Calculated properties

| formula | space group | case | functional | calculated E_gap [eV] |
|---|---|---|---|---|
| GaScInN3 | Imm2 | - | PBE0 | 3.03 |
| Cd5SSe4 | R3m | - | HISS | 1.94 |
| RbNaAg4Au2S4 | C2/m | - | HSE12 | 2.77 |
| CoIr3 | P4/mmm | - | r2SCAN meta-GGA | 0.00 |
| ScAlTa2O8 | P2/m | - | DFT (PBEsol) | 2.20 |
| Pt2Cu2AsPS4 | Cm | at 4 GPa | HISS+SOC | 1.10 |
| TaW | Cmm2 | - | HLE17 | 0.00 |
| PtSBr2 | P21/m | - | HSEsol | 2.04 |